- Hf₃Ge₂ (P4/mbm, no. 127): r2SCAN cell volume per atom 18.7 Å^3/atom
- Cr3PtAu4 (P2/m), +1.2% uniaxial strain along [100]: PBEsol cell volume per atom 15.5 Å^3/atom